Computed values

At the r2SCAN level, monoclinic ordered CsI0.5Cl2.5 (space group P21/m, no. 11) shows a V/N of 36.4 A^3/atom.

At the HSE06 level, hexagonal NaSm3SiS7 (space group P63, no. 173) (remark: 4f levels left out) shows a calculated electronic band gap of 2.90 eV.